Calculated properties

We ran r2SCAN-D4/SMD//B3LYP-D4 with 12 explicit outer waters on the reaction [Ge(OH)6]²⁻ + C2H2O4 ⇌ [Ge(C2O4)(OH)4]²⁻ + 2 H2O in aqueous solution (ligand, in any protonation state: oxalate) (remark: not checked against measurements, and ωB97M-V/SMD's mean absolute error on binding constants is 1.8 log units) and found that its logarithm of the equilibrium constant (log_10 K) at 25 °C is 14.1. We ran ωB97M-V/SMD//B3LYP-D4 with no outer waters on the reaction [VO(O2)(H2O)4]⁺ + H2O2 ⇌ [VO(H2O2)(O2)(H2O)3]⁺ + H2O in aqueous solution (ligand, in any protonation state: peroxide) (remark: not checked against measurements, and ωB97M-V/SMD's mean absolute error on binding constants is 8.1 log units) and found that its logarithm of the equilibrium constant (log_10 K) at 25 °C is -4.9 and its standard free energy of reaction (ΔG°_r, 25 °C) is 27.9 kJ mol⁻¹. When the aqueous equilibrium [VO(OH)3] + C6H6O2 ⇌ [VO(C6H5O2)(OH)2] + H2O (ligand, in any protonation state: catecholate) is calculated with ωB97M-V/C-PCM//B3LYP-D4 with no outer waters (remark: not checked against measurements, and ωB97M-V/SMD's mean absolute error on binding constants is 8.1 log units), the logarithm of the equilibrium constant (log_10 K) at 25 °C is -1.9. We ran ωB97M-V/SMD//B3LYP-D4 with no outer waters on the reaction [WO2(OH)2(H2O)2] + C4H6O5 ⇌ [WO(C4H4O5)(OH)2] + 3 H2O in aqueous solution (ligand, in any protonation state: L-malate) (remark: not checked against measurements, and ωB97M-V/SMD's mean absolute error on binding constants is 8.1 log units) and found that its logarithm of the equilibrium constant (log_10 K) at 25 °C is 5.9 and its standard free energy of reaction (ΔG°_r, 25 °C) is -33.4 kJ mol⁻¹. When the reaction of [TiO(H2O)5]²⁺ with C6H6O2 in water to give [Ti(C6H5O2)(OH)(H2O)4]²⁺ and H2O (ligand, in any protonation state: catecholate) is calculated with PBE0-D3(BJ)/SMD//B3LYP-D4 with no outer waters (remark: not checked against measurements, and ωB97M-V/SMD's mean absolute error on binding constants is 8.1 log units), the logarithm of the equilibrium constant (log_10 K) at 25 °C is -0.9. When the aqueous equilibrium [TaF4(OH)(H2O)] + HF ⇌ [TaF5(H2O)2] is calculated with DLPNO-CCSD(T)/CBS//B3LYP-D4 plus ωB97M-V/SMD solvation with no outer waters (remark: not checked against measurements, and ωB97M-V/SMD's mean absolute error on binding constants is 8.1 log units), the logarithm of the equilibrium constant (log_10 K) at 25 °C is -0.5. We ran r2SCAN-D4/SMD//B3LYP-D4 with 12 explicit outer waters on the conversion of [Hf(OH)4(H2O)2] to [Hf(CHO2)(OH)3(H2O)2] in water with uptake of CH2O2 and release of H2O (ligand, in any protonation state: formate) (remark: not checked against measurements, and ωB97M-V/SMD's mean absolute error on binding constants is 1.8 log units) and found that its logarithm of the equilibrium constant (log_10 K) at 25 °C is 4.9. When [SiO2(OH)2]2- + H4SiO4 = [SiO(H2SiO4)(OH)2]2- + H2O (aqueous) (ligand, in any protonation state: silicate) is calculated with ωB97M-V/C-PCM//B3LYP-D4 with no outer waters (remark: not checked against measurements, and ωB97M-V/SMD's mean absolute error on binding constants is 8.1 log units), the logarithm of the equilibrium constant (log_10 K) at 25 °C is 13.1. We ran LC-ωPBE-D3(BJ)/SMD//B3LYP-D4 with no outer waters on the conversion of [Zr(OH)4(H2O)2] to [Zr(C2H2O3)(OH)2(H2O)3] in water with uptake of C2H4O3 and release of H2O (ligand, in any protonation state: glycolate) (remark: not checked against measurements, and ωB97M-V/SMD's mean absolute error on binding constants is 8.1 log units) and found that its logarithm of the equilibrium constant (log_10 K) at 25 °C is 5.5. We ran r2SCAN-D4/SMD//B3LYP-D4 with 12 explicit outer waters on the reaction [TaO(OH)3(H2O)2] + C6H6O2 ⇌ [Ta(C6H4O2)(OH)3(H2O)] + 2 H2O in aqueous solution (ligand, in any protonation state: catecholate) (remark: not checked against measurements, and ωB97M-V/SMD's mean absolute error on binding constants is 1.8 log units) and found that its logarithm of the equilibrium constant (log_10 K) at 25 °C is 6.7. We ran ωB97M-V/SMD//B3LYP-D4 with 12 explicit outer waters plus a DLPNO-CCSD(T) correction found without them on the aqueous equilibrium [TaO(OH)4(H2O)]⁻ + C6H6O2 ⇌ [TaO(C6H4O2)(OH)2(H2O)]⁻ + 2 H2O (ligand, in any protonation state: catecholate) (remark: not checked against measurements, and ωB97M-V/SMD's mean absolute error on binding constants is 1.8 log units) and found that its logarithm of the equilibrium constant (log_10 K) at 25 °C is 9.5. We ran DLPNO-CCSD(T)/CBS//B3LYP-D4 plus ωB97M-V/SMD solvation with no outer waters on aqueous complex formation ([Hf(OH)2(H2O)6]^2+ + C2H4O2 = [Hf(C2H3O2)(OH)(H2O)4]^2+ + 3 H2O) (ligand, in any protonation state: acetate) (remark: not checked against measurements, and ωB97M-V/SMD's mean absolute error on binding constants is 8.1 log units) and found that its logarithm of the equilibrium constant (log_10 K) at 25 °C is 7.9. When the reaction of [Hf(OH)2(H2O)6]²⁺ with NH3 in water to give [Hf(NH3)(OH)2(H2O)5]²⁺ and H2O is calculated with ωB97M-V/SMD//B3LYP-D4 with 12 explicit outer waters plus a DLPNO-CCSD(T) correction found without them (remark: not checked against measurements, and ωB97M-V/SMD's mean absolute error on binding constants is 1.8 log units), the logarithm of the equilibrium constant (log_10 K) at 25 °C is 4.7. We ran PBE0-D3(BJ)/SMD//B3LYP-D4 with no outer waters on the formation of [MoO3(C6H4NO2)(OH)]²⁻ from [MoO4]²⁻ and C6H5NO2 in aqueous solution (ligand, in any protonation state: picolinate) (remark: not checked against measurements, and ωB97M-V/SMD's mean absolute error on binding constants is 8.1 log units) and found that its logarithm of the equilibrium constant (log_10 K) at 25 °C is -3.6. We ran ωB97M-V/SMD//B3LYP-D4 with 12 explicit outer waters on the aqueous equilibrium [VOCl(OH)(H2O)3]⁺ + Cl⁻ + H⁺ ⇌ [VOCl2(H2O)3]⁺ + H2O (remark: not checked against measurements, and ωB97M-V/SMD's mean absolute error on binding constants is 1.8 log units) and found that its logarithm of the equilibrium constant (log_10 K) at 25 °C is -6.6 and its standard free energy of reaction (ΔG°_r, 25 °C) is 37.8 kJ mol⁻¹. When the ligand-exchange equilibrium [TeO(OH)5]⁻ + H3PO4 ⇌ [Te(HPO4)(OH)5]⁻ + H2O in water (ligand, in any protonation state: phosphate) is calculated with PBE0-D3(BJ)/SMD//B3LYP-D4 with no outer waters (remark: not checked against measurements, and ωB97M-V/SMD's mean absolute error on binding constants is 8.1 log units), the logarithm of the equilibrium constant (log_10 K) at 25 °C is 8.9. When the conversion of [ReO2F2(OH)(H2O)] to [ReO2F3(H2O)] in water with uptake of HF and release of H2O is calculated with r2SCAN-D4/SMD//B3LYP-D4 with no outer waters (remark: not checked against measurements, and ωB97M-V/SMD's mean absolute error on binding constants is 8.1 log units), the logarithm of the equilibrium constant (log_10 K) at 25 °C is 0.8. When the reaction [Ti(OH)4(H2O)2] + C2H5NO2 ⇌ [Ti(C2H4NO2)(OH)3(H2O)] + 2 H2O in aqueous solution (ligand, in any protonation state: acetohydroxamate) is calculated with PBE0-D3(BJ)/SMD//B3LYP-D4 with 12 explicit outer waters (remark: not checked against measurements, and ωB97M-V/SMD's mean absolute error on binding constants is 1.8 log units), the logarithm of the equilibrium constant (log_10 K) at 25 °C is 12.2. When the aqueous equilibrium [NbO(OH)3(H2O)2] + H3PO4 ⇌ [NbO(H2PO4)(OH)2(H2O)2] + H2O (ligand, in any protonation state: phosphate) is calculated with LC-ωPBE-D3(BJ)/SMD//B3LYP-D4 with no outer waters (remark: not checked against measurements, and ωB97M-V/SMD's mean absolute error on binding constants is 8.1 log units), the logarithm of the equilibrium constant (log_10 K) at 25 °C is 7.3. We ran r2SCAN-D4/SMD//B3LYP-D4 with 12 explicit outer waters on the aqueous equilibrium [TiO(H2O)5]²⁺ + NO3⁻ + H⁺ ⇌ [Ti(NO3)(OH)(H2O)4]²⁺ + H2O (ligand, in any protonation state: nitrate) (remark: not checked against measurements, and ωB97M-V/SMD's mean absolute error on binding constants is 1.8 log units) and found that its logarithm of the equilibrium constant (log_10 K) at 25 °C is -3.2. We ran ωB97M-V/SMD//B3LYP-D4 with 12 explicit outer waters on aqueous complex formation ([Hf(OH)2(H2O)6]^2+ + C2H8O7P2 = [Hf(C2H6O7P2)(H2O)6]^2+ + 2 H2O) (ligand, in any protonation state: 1-hydroxyethane-1,1-diphosphonate) (remark: not checked against measurements, and ωB97M-V/SMD's mean absolute error on binding constants is 1.8 log units) and found that its logarithm of the equilibrium constant (log_10 K) at 25 °C is 13.4 and its standard free energy of reaction (ΔG°_r, 25 °C) is -76.5 kJ mol⁻¹. We ran r2SCAN-D4/SMD//B3LYP-D4 with no outer waters on the aqueous equilibrium [MoO3(O2)]²⁻ + H2O2 ⇌ [MoO2(O2)2]²⁻ + H2O (ligand, in any protonation state: peroxide) (remark: not checked against measurements, and ωB97M-V/SMD's mean absolute error on binding constants is 8.1 log units) and found that its logarithm of the equilibrium constant (log_10 K) at 25 °C is 5.7. We ran ωB97M-V/SMD//B3LYP-D4 with 12 explicit outer waters plus a DLPNO-CCSD(T) correction found without them on [TaOCl(OH)3(H2O)]⁻(aq) + Cl⁻(aq) + H⁺(aq) ⇌ [TaCl2(OH)4]⁻(aq) + H2O (remark: not checked against measurements, and ωB97M-V/SMD's mean absolute error on binding constants is 1.8 log units) and found that its logarithm of the equilibrium constant (log_10 K) at 25 °C is -3.8. When the ligand-exchange equilibrium [SiF(OH)4]⁻ + HF ⇌ [SiF2(OH)3]⁻ + H2O in water is calculated with ωB97M-V/SMD//B3LYP-D4 with no outer waters (remark: not checked against measurements, and ωB97M-V/SMD's mean absolute error on binding constants is 8.1 log units), the logarithm of the equilibrium constant (log_10 K) at 25 °C is 11.4 and the standard free energy of reaction (ΔG°_r, 25 °C) is -64.9 kJ mol⁻¹.